Calculated properties

Compound, Case, Functional, Remark, Result
a-InZnO (In:Zn = 5:1), "O atom (bonded to 4 In at 2.10 to 2.24 Å), quenched sample no. 7, free of defects", r²SCAN with semicore states, such values missed their lab check; a learned potential made the glass, C_Q(¹⁷O) -2.03 MHz
a-GaZnO (Ga:Zn = 1:1), "O atom (neighbours Ga at 1.84 Å (which has 4 O), Ga at 1.85 Å (4 O), Zn at 1.93 Å (4 O); 3.76 Å from the defect) at an O vacancy (charge +2; the missing O was bonded to 2 Ga and 1 Zn; nearest metals Ga at 1.9 Å, Zn at 2.0 Å, Ga at 2.7 Å, Ga at 3.3 Å and Zn at 3.4 Å)", HSE06 on r²SCAN geometries, such values missed their lab check; a learned potential made the glass, C_Q(¹⁷O) 4.34 MHz; EFG asymmetry parameter η 0.12
a-InGaZnO (In:Ga:Zn = 1:4:1), "O atom (bonded to 1 In and 2 Ga; 3.31 Å from the defect) at an O vacancy holding one H (charge +1; as H on metal; the missing O was bonded to 1 In, 1 Ga and 2 Zn; nearest metals Zn at 1.9 Å, Zn at 1.9 Å, In at 2.2 Å, Ga at 2.5 Å and Ga at 3.6 Å)", DFT-r2SCAN, such values missed their lab check; a learned potential made the glass, C_Q(¹⁷O) 5.03 MHz; EFG asymmetry parameter η 0.59
a-InGaO (In:Ga = 1:2), "O atom (bonded to 2 In and 1 Ga at 1.85 to 2.21 Å), quenched sample no. 6, free of defects", LAK on r²SCAN geometries, "such values missed their lab check; a learned potential made the glass; the sign means little, as η is near 1", C_Q(¹⁷O) 5.37 MHz
amorphous In-Ga-Zn oxide (In:Ga:Zn = 3:2:1), "O atom (bonded to 2 In and 2 Ga; to 1 In and 2 Ga without the defect; 2.43 Å from the defect) at an O vacancy holding one H (charge -1; as H on metal; the missing O was bonded to 1 In, 1 Ga and 2 Zn; nearest metals Ga at 1.8 Å, Zn at 1.8 Å, In at 2.4 Å, Zn at 2.4 Å and Ga at 2.6 Å)", LAK on r²SCAN geometries, "such values missed their lab check; a learned potential made the glass; it may ionize in a larger cell; metals trap two of the electrons, and in HSE06 such forms are almost never as stable as charge +1", C_Q(¹⁷O) -3.97 MHz
a-InGaZnO (In:Ga:Zn = 2:1:3), "O atom (bonded to 2 In, 1 Ga and 1 Zn; 2.53 Å from the defect) at interstitial H (charge -1; as a hydroxyl; nearest metals Ga at 2.3 Å, In at 2.7 Å, Zn at 2.7 Å, In at 2.9 Å and In at 3.0 Å)", LAK on r²SCAN geometries, "such values missed their lab check; a learned potential made the glass; the structure isn't a minimum in HSE06; it may ionize in a larger cell; metals trap two of the electrons, and in HSE06 such forms are almost never as stable as charge +1", C_Q(¹⁷O) 2.47 MHz
a-InGaZnO (In:Ga:Zn = 5:1:6), "O atom (bonded to 1 In, 1 Ga and 2 Zn; to 1 In and 3 Zn without the defect; 3.34 Å from the defect) at an O vacancy (charge +2; the missing O was bonded to 4 Zn; nearest metals Zn at 2.0 Å, Zn at 2.1 Å, Zn at 2.1 Å, Zn at 2.3 Å and Ga at 3.3 Å)", LAK on r²SCAN geometries, "such values missed their lab check; a learned potential made the glass; the sign means little, as η is near 1", C_Q(¹⁷O) 2.21 MHz
a-InGaZnO (In:Ga:Zn = 2:3:1), "O atom (bonded to 1 In and 3 Ga; to 1 In and 2 Ga without the defect; 2.67 Å from the defect) at an O vacancy with one H 6.0 Å away (charge -1; as H on metal; the missing O was bonded to 1 In and 2 Ga; the metals nearest to the vacant site are In at 2.0 Å, Zn at 2.3 Å, Ga at 2.5 Å, Ga at 3.0 Å and In at 3.1 Å)", DFT-r2SCAN, "such values missed their lab check; a learned potential made the glass; it may ionize in a larger cell; metals trap two of the electrons, and in HSE06 such forms are almost never as stable as charge +1", C_Q(¹⁷O) -2.39 MHz; EFG asymmetry parameter η 0.60
a-InGaZnO (In:Ga:Zn = 1:3:2), "O atom (bonded to 1 In and 2 Ga at 1.83 to 2.14 Å), quenched sample no. 8, free of defects", LAK on r²SCAN geometries, such values missed their lab check; a learned potential made the glass, C_Q(¹⁷O) 4.99 MHz
a-GaZnO (Ga:Zn = 1:5), "O atom (bonded to 1 Ga and 3 Zn at 1.83 to 2.04 Å), quenched sample no. 6, free of defects", LAK on r²SCAN geometries, such values missed their lab check; a learned potential made the glass, C_Q(¹⁷O) 2.65 MHz
a-In2O3, "O atom (bonded to 3 In; 3.56 Å from the defect) at interstitial H (charge -1; as a hydroxyl; nearest metals In at 2.5 Å, In at 2.7 Å, In at 2.9 Å, In at 2.9 Å and In at 3.1 Å)", HSE06 on r²SCAN geometries, "such values missed their lab check; a learned potential made the glass; the structure isn't a minimum in HSE06; it may ionize in a larger cell; metals trap two of the electrons, and in HSE06 such forms are almost never as stable as charge +1", C_Q(¹⁷O) 5.89 MHz
a-InZnO (In:Zn = 1:5), "O atom (bonded to 1 In and 3 Zn at 2.01 to 2.19 Å), quenched sample no. 4, free of defects", r²SCAN with semicore states, such values missed their lab check; a learned potential made the glass, C_Q(¹⁷O) -4.06 MHz
a-InGaZnO (In:Ga:Zn = 1:2:1), "O atom (bonded to 1 In, 1 Ga and 1 Zn; 2.87 Å from the defect) at interstitial H (charge -1; as H on metal; nearest metals Zn at 1.7 Å, Ga at 1.9 Å, Zn at 2.4 Å, Ga at 2.5 Å and In at 3.4 Å)", DFT-r2SCAN, such values missed their lab check; a learned potential made the glass; usually not the lowest form at this charge, C_Q(¹⁷O) 3.89 MHz; EFG asymmetry parameter η 0.89
a-InGaZnO (In:Ga:Zn = 3:1:1), "O atom (bonded to 2 In and 1 Ga at 1.82 to 2.20 Å), quenched sample no. 6, free of defects", LAK on r²SCAN geometries, such values missed their lab check; a learned potential made the glass, C_Q(¹⁷O) 4.31 MHz
a-InGaO (In:Ga = 1:1), "O atom (neighbours Ga at 1.96 Å (which has 4 O), Ga at 2.00 Å (4 O), In at 2.15 Å (5 O), In at 2.23 Å (6 O); 2.98 Å from the defect) at an O vacancy (charge +2; the missing O was bonded to 1 In and 2 Ga; nearest metals In at 2.2 Å, Ga at 2.4 Å, Ga at 2.8 Å, In at 2.9 Å and In at 3.4 Å)", HSE06 on r²SCAN geometries, such values missed their lab check; a learned potential made the glass; includes a lasting rearrangement of the glass, C_Q(¹⁷O) 1.64 MHz; EFG asymmetry parameter η 0.43
a-InGaZnO (In:Ga:Zn = 4:1:1), "O atom (bonded to 1 In, 1 Ga and 1 Zn; 3.22 Å from the defect) at an O vacancy holding two H (charge 0; as two H on metals; the missing O was bonded to 3 In and 1 Zn; nearest metals In at 2.2 Å, Zn at 2.2 Å, In at 2.3 Å, In at 2.5 Å and Ga at 3.2 Å)", HSE06 on r²SCAN geometries, such values missed their lab check; a learned potential made the glass, C_Q(¹⁷O) 5.27 MHz
a-InGaZnO (In:Ga:Zn = 1:3:6), "O atom (bonded to 1 Ga and 3 Zn at 1.91 to 2.10 Å), quenched sample no. 6, free of defects", LAK on r²SCAN geometries, "such values missed their lab check; a learned potential made the glass; the sign means little, as η is near 1", C_Q(¹⁷O) -2.40 MHz
a-InGaZnO (In:Ga:Zn = 3:1:2), "O atom (bonded to 1 In and 3 Zn; to 1 In and 4 Zn without the defect; 2.74 Å from the defect) at an O vacancy with one H 2.8 Å away (charge -1; as H on metal; the missing O was bonded to 2 In, 1 Ga and 1 Zn; the metals nearest to the vacant site are In at 1.5 Å, In at 2.1 Å, Zn at 2.2 Å, Ga at 2.2 Å and Ga at 3.4 Å)", LAK on r²SCAN geometries, "such values missed their lab check; a learned potential made the glass; metals trap two of the electrons, and in HSE06 such forms are almost never as stable as charge +1", C_Q(¹⁷O) -1.85 MHz
a-InZnO (In:Zn = 1:3), "O atom (bonded to 1 In and 3 Zn; 2.84 Å from the defect) at an O vacancy (charge +2; the missing O was bonded to 2 In and 2 Zn; nearest metals In at 2.4 Å, In at 2.5 Å, Zn at 2.5 Å, Zn at 2.9 Å and Zn at 2.9 Å)", HSE06 on r²SCAN geometries, "such values missed their lab check; a learned potential made the glass; the sign means little, as η is near 1", C_Q(¹⁷O) -3.28 MHz
a-InZnO (In:Zn = 1:1), "O atom (bonded to 2 In and 2 Zn; 2.74 Å from the defect) at an O vacancy holding one H (charge +1; as H on metal; the missing O was bonded to 1 In and 3 Zn; nearest metals In at 1.8 Å, Zn at 2.1 Å, Zn at 2.3 Å, Zn at 3.1 Å and Zn at 3.3 Å)", LAK on r²SCAN geometries, such values missed their lab check; a learned potential made the glass; includes a lasting rearrangement of the glass, C_Q(¹⁷O) -0.71 MHz
a-InGaO (In:Ga = 3:1), "O atom (bonded to 4 In; 2.96 Å from the defect) at an O vacancy (charge +2; the missing O was bonded to 3 In and 1 Ga; nearest metals In at 2.2 Å, Ga at 2.2 Å, In at 2.3 Å, In at 2.5 Å and In at 3.3 Å)", HSE06 on r²SCAN geometries, such values missed their lab check; a learned potential made the glass; the structure isn't a minimum in HSE06, C_Q(¹⁷O) 3.10 MHz
a-InGaZnO (In:Ga:Zn = 10:1:1), "O atom (bonded to 2 In and 2 Zn; 3.00 Å from the defect) at interstitial H (charge -1; as a hydroxyl; nearest metals In at 2.7 Å, In at 2.8 Å, Zn at 2.9 Å, In at 3.2 Å and In at 3.3 Å)", HSE06 on r²SCAN geometries, "such values missed their lab check; a learned potential made the glass; it may ionize in a larger cell; metals trap two of the electrons, and in HSE06 such forms are almost never as stable as charge +1", C_Q(¹⁷O) 1.69 MHz
amorphous Ga-Zn oxide (Ga:Zn = 2:1), "O atom (bonded to 3 Ga at 1.81 to 2.16 Å), defect-free, quenched sample 8", r²SCAN with semicore states, such values missed their lab check; a learned potential made the glass, C_Q(¹⁷O) 4.81 MHz
a-InGaZnO (In:Ga:Zn = 1:1:2), "O atom (neighbours Ga at 1.97 Å (which has 4 O), Ga at 1.98 Å (4 O), Zn at 1.99 Å (4 O), In at 2.31 Å (5 O); 1.99 Å from the defect) at an O vacancy (charge +2; the missing O was bonded to 1 Ga and 3 Zn; nearest metals Zn at 1.7 Å, Zn at 2.4 Å, Ga at 2.4 Å, Zn at 3.0 Å and Ga at 3.3 Å)", DFT-r2SCAN, such values missed their lab check; a learned potential made the glass; includes a lasting rearrangement of the glass, C_Q(¹⁷O) -1.95 MHz; EFG asymmetry parameter η 0.07